Calculations on Hf2GaGe (P21/m) with DFT (r2SCAN) yield a density of 11.39 g/cm³, an energy above competing phases of -16 meV/atom, a cohesive energy of 5.56 eV/atom and a states at Fermi level of 0.35 per eV per atom.
With hybrid DFT (HSE06), we obtain for Ba24TaW6ReO48 (Fm-3m) (no spin) a density of 6.63 g/cm³.